Calculated properties

| crystal | space group | case | theory | total magnetic moment per atom [μ_B/atom] |
|---|---|---|---|---|
| orthorhombic Co₅GaC₂ | Immm, No. 71 | - | HSE06 | 0.23 |
| triclinic Mn₂NiO₂F₅ | P1̄, No. 2 | - | PBE+U | 0.90 |
| monoclinic Co₂Cu₃Fe₃ | Pm, No. 6 | - | r²SCAN | 1.54 |
| trigonal KMnVF₆ | P312, No. 149 | (0001) in-plane biaxial strain of -2% | LDA+U | 0.78 |